First-principles data

We ran PBE0-D3(BJ)//ωB97X-D3(BJ) on the gas-phase dissociative ionization e⁻ + Mg(EtCp)2 → Mg(EtCp) + EtCp⁺ + 2 e⁻ (remark: not checked against measurements; a ground state's spin is unsure) and found that its minimum energy thermochemically required for the reaction at 0 K is 11.10 eV.
When substitutional Mn on the Ga site (Mn(Ga)) in GaN (gallium nitride) (net spin 4 μB at charge 0 and 5 μB at charge -1) is calculated with DFT-HSE06 (remark: such barriers missed their lab check, and real ones can be far lower), the ΔE_b for electron capture, q = 0 (classical, from potential energy curves along the configuration coordinate) is 0.26 eV, the Marcus activation energy for electron capture by the defect in charge state 0 is 0.31 eV and the Marcus barrier height for hole trapping at the defect with charge -1 is 0.31 eV.
When the P21/c monoclinic phase of Hf0.5Zr0.5O2 with Dy dopants at 6.25% of cation sites and charge-neutralizing O vacancies at 1.56% of sites (stress-free, one quasi-random Hf15Zr15Dy2O63 cell) is calculated with DFT-r2SCAN (remark: not checked against measurements; 4f levels left out), the theoretical E_gap (counting any defect levels) is 4.2 eV.
We ran r2SCAN with half a core hole on an O atom (neighbours Zn at 2.00 Å (which has 4 O), Zn at 2.02 Å (4 O), Zn at 2.09 Å (4 O), In at 2.20 Å (6 O); 3.44 Å from the defect) at an O vacancy (charge 0; the missing O was bonded to 1 In and 3 Zn; nearest metals In at 1.7 Å, Zn at 1.7 Å, Zn at 1.7 Å, Zn at 2.6 Å and Zn at 3.3 Å) in amorphous In-Zn-O with In:Zn = 1:1 (1 eV broadening, energy scale calibrated to ZnO's measured peak) (remark: such values missed their lab check; a learned potential made the glass) and found that its onset energy of the oxygen K-edge NEXAFS spectrum at the 0.25 Mb level is 531.45 eV, its spectral centroid E_c of the oxygen K-edge absorption in the range 528 to 548 eV is 538.40 eV, its location of the 1st of 4 maxima in the O K-edge absorption cross-section is 533.1 eV, its O K-edge absorption peak energy (2nd of 4 peaks) is 534.7 eV, its O K-edge absorption peak energy (3rd of 4 peaks) is 536.3 eV and its O K-edge XAS peak position (4th of 4 peaks) is 537.8 eV.
When polar orthorhombic ZrO2 (space group 29) with cation-site Gd at 6.25% and compensating O vacancies on 1.56% of the O sublattice ((001) film at -2% biaxial strain, one quasi-random Zr30Gd2O63 cell, single domain, axis 1 the long one and 3 along the polarization as counted from fluorite) is calculated with r2SCAN+rVV10 (remark: not checked against measurements; functionals disagree widely), the piezoelectric constant e33 is -0.09 C/m2.
We ran RPBE//rev-vdW-DF2 on the reaction AlH3(N(CH3)3)* → AlH2(N(CH3)3)* + H* on Al-terminated RuAl(100) precovered with 2.5 acac per nm² (1.61 nm² cell, acac: acetylacetonate) and found that its transition-state level on the energy profile, with the gas-phase reactant as zero is 1.19 eV.
We ran HSE06 on r2SCAN geometries on a Ga atom (bonded to 4 O; 3.24 Å from the defect) at interstitial H (charge +1; as a hydroxyl; nearest metals Zn at 2.6 Å, In at 2.7 Å, In at 2.8 Å, Ga at 3.2 Å and Ga at 3.2 Å) in a-InGaZnO4 (low density, 5.53 g/cc) (remark: such values missed their lab check; a learned potential made the glass; includes a lasting rearrangement of the glass) and found that its gallium-71 quadrupolar coupling C_Q is 20.5 MHz.
When gaseous WO2Et2 (name: diethyldioxotungsten) is calculated with ωB97X-D3(BJ), the ZPVE is 3.702 eV.
We ran r2SCAN+rVV10 on SiH3(ads) on a-SiO2, OH site density 4.1 /nm² (coverage 0.69 per nm², intact) (remark: one small patch, and a learned potential made the glass; the surface is metastable, as it has a lower form) and found that its net charge of the adsorbed species by Bader partitioning is 0.08 e, its vacuum-level change caused by the adsorbate is -0.01 eV and its absolute Hirshfeld spin moment of the adsorbate is 0.82 μ_B.
When an O atom (neighbours Ga at 1.95 Å (which has 5 O), Zn at 2.00 Å (4 O), In at 2.10 Å (5 O), In at 2.35 Å (6 O)) in amorphous In-Ga-Zn oxide (In:Ga:Zn = 3:1:1) (defect-free, quenched sample 2, 1 eV broadening, energy scale calibrated to ZnO's measured peak) is calculated with r2SCAN with a full core hole (remark: not checked against measurements; a learned potential made the glass), the O K-edge absorption intensity at the top of peak 1 of 2 (as a cross section) is 1.38 Mb and the σ_peak (O K-edge, 2nd of 2 peaks) is 0.73 Mb.
We ran PBEsol on r2SCAN+rVV10 geometries on a (001) superlattice of rutile TiO2 and SnO2 (3 and 1 cation planes in turn, stress-free, space group Imma, the ideal rutile cell's axes a ≤ b) (remark: not checked against measurements) and found that its ⟨Z*_aa⟩ of Ti is 5.90 e, its mean Born charge of titanium in the b direction is 5.90 e, its mean Z*_cc(Ti) is 7.02 e, its ⟨Z*_aa⟩ of Sn is 4.57 e, its mean Born charge of tin in the b direction is 4.57 e and its mean Z*_cc(Sn) is 5.23 e.
We ran r2SCAN+rVV10//rev-vdW-DF2 on the reaction MoBr2* → MoBr* + Br* on Mo(110) precovered with 23.2 B per nm² (1.12 nm² cell) (remark: this method puts whole depositions too far uphill) and found that its reaction energy at infinite separation of the adsorbed species is -0.44 eV.